Calculated properties

[GGA-PBEsol] Mo3/4H-SiC(0001):H (one H on each top-layer Si), lowest form found, including any reaction with the surface (remark: the same calculation in r2SCAN+rVV10 missed its lab check; it reacts with the surface, and a lower structure may well be missing): binding energy per atom against isolated adatoms (positive if bound) = 1.85 eV, energy per atom relative to the bulk metal = 2.66 eV, binding energy per atom against free atoms (positive if bound) = 4.46 eV
[rev-vdW-DF2] 3-atom cluster of silver on an α-cristobalite SiO2(101) slab terminated with 4.9 single silanols nm⁻², lowest form found, unreacted with the surface (remark: the same calculation in r2SCAN+rVV10 missed its lab check): binding energy per atom against isolated adatoms (positive if bound) = 0.96 eV, energy to detach one atom as an isolated adatom = 0.85 eV, energy per atom relative to the bulk metal = 1.58 eV, binding energy per atom against free atoms (positive if bound) = 1.18 eV
[RPBE] Au_3 on clean distorted-cubic TaN(100), lowest form found, unreacted with the surface (remark: the same calculation in r2SCAN+rVV10 missed its lab check; a soft, vacancy-free slab, unlike the real crystal): binding energy per atom against isolated adatoms (positive if bound) = 0.07 eV, energy to detach one atom as an isolated adatom = 0.14 eV, energy per atom relative to the bulk metal = 0.04 eV, binding energy per atom against free atoms (positive if bound) = 2.41 eV
[RPBE] Ru_3/ZrN(100) (clean surface), lowest form found, unreacted with the surface (remark: the same calculation in r2SCAN+rVV10 missed its lab check): binding energy per atom against isolated adatoms (positive if bound) = 0.41 eV, energy per atom relative to the bulk metal = 1.59 eV, binding energy per atom against free atoms (positive if bound) = 4.39 eV
[r2SCAN+rVV10] a 2-atom Cu cluster on Ru(0001), lowest form found, unreacted with the surface (remark: this method missed its lab check; the program warned about an electronic state): binding energy per atom against isolated adatoms (positive if bound) = 0.10 eV, energy to detach one atom as an isolated adatom = 0.21 eV
[rev-vdW-DF2] Sb_3 on fully CH3-terminated Si(111) (one CH3 on each top Si atom), lowest form found, unreacted with the surface (remark: the same calculation in r2SCAN+rVV10 missed its lab check; may include a change of the surface itself): binding energy per atom against isolated adatoms (positive if bound) = 1.86 eV, energy to detach one atom as an isolated adatom = 2.32 eV, binding energy per atom against free atoms (positive if bound) = 2.01 eV
[RPBE] Ta_5/TiN(100) (clean surface), lowest form found, unreacted with the surface (remark: the same calculation in r2SCAN+rVV10 missed its lab check): binding energy per atom against isolated adatoms (positive if bound) = 2.17 eV, energy to detach one atom as an isolated adatom = 2.29 eV, energy per atom relative to the bulk metal = 1.88 eV, binding energy per atom against free atoms (positive if bound) = 5.60 eV, energy to split into adsorbed clusters of 3 and 2 atoms = 3.59 eV
[RPBE] a 5-atom Pt cluster on bare TaC(100), lowest form found, unreacted with the surface (remark: the same calculation in r2SCAN+rVV10 missed its lab check; a larger cell may hold a lower, longer shape): binding energy per atom against isolated adatoms (positive if bound) = 0.45 eV, energy to detach one atom as an isolated adatom = 0.58 eV, energy per atom relative to the bulk metal = 0.23 eV, binding energy per atom against free atoms (positive if bound) = 4.60 eV, energy to split into adsorbed clusters of 3 and 2 atoms = 0.73 eV